* hafnium-silicon-oxygen glass (16.7 at.% Hf, 16.7 at.% Si and 66.7 at.% O), Ti-for-Hf substitution, mean over sites: r2SCAN meta-GGA (remark: the same calculation in HSE06 failed its lab check; a learned potential made the glass) E(1+/0) - E_VBM -0.07 eV, E(0/1-) - E_VBM 3.31 eV, E(1-/2-) - E_VBM 4.66 eV
* silicon-nitrogen glass (46.5 at.% Si and 53.5 at.% N, density 2.68 g/cm³): r2SCAN+rVV10 (remark: a learned potential made the glass) amorphous limit of thermal conductivity (Cahill–Pohl) at 300 K 1.5 W/(m K), high-temperature amorphous limit of thermal conductivity (Cahill–Pohl) 2.1 W/(m K), longitudinal speed of sound 9.50 km/s, transverse speed of sound 5.74 km/s
* arsenic-sulfur glass (50 at.% As and 50 at.% S): r2SCAN+rVV10 (remark: a learned potential made the glass) mass density ρm 3.37 g/cm3
* Ga–Ge–Te–Se glass (18 at.% Ga, 35 at.% Ge, 26 at.% Te and 21 at.% Se): r2SCAN+rVV10 (remark: a learned potential made the glass; this method failed its lab check; its conductivities tend to be low) Allen-Feldman thermal conductivity at 300 K 0.191 W/(m K), coefficient of thermal diffusivity at 300 K 0.136 mm²/s